{"compound": "reaction Ru(Me-amd)2(CO)2* → Ru(CH3NC(CH3)NCH2)(Me-amd)(CO)2* + H* on Ru(10-15) precovered with 5.9 Si per nm²", "system": "1.69 nm² cell, Me-amd: N,N'-dimethylacetamidinate", "method": "optB88-vdW//rev-vdW-DF2", "remark": "the same calculation in rev-vdW-DF2 missed its lab check on clean surfaces' barriers; it binds differently on the clean surface", "change in transition-state energy from the clean surface, with both energies relative to the gas [eV]": 2.93}
{"compound": "(CH3)2NNH2(a) → N(CH3)2(a) + NH2(a) on fluorine-precovered molybdenum (110) at 10.7 F nm⁻²", "system": "1.12 nm² cell", "method": "rev-vdW-DF2", "remark": "this method missed its lab check on clean surfaces' barriers; the layer has a lower arrangement that the search missed; the layer rearranges into a higher form than its reference, and a lower one may exist", "change in transition-state energy from the clean surface, with both energies relative to the gas [eV]": -0.02}
{"compound": "reaction RhCp(CO)2* → Rh(CO)2* + (Cp)* on Rh(211) precovered with 1.7 (Cp) per nm²", "system": "1.78 nm² cell", "method": "optB88-vdW//rev-vdW-DF2", "remark": "the same calculation in rev-vdW-DF2 missed its lab check on clean surfaces' barriers; the layer rearranges into a higher form than its reference, and a lower one may exist; the search may have missed a lower arrangement of the layer; the clean surface's value is doubtful", "change in transition-state energy from the clean surface, with both energies relative to the gas [eV]": 0.84}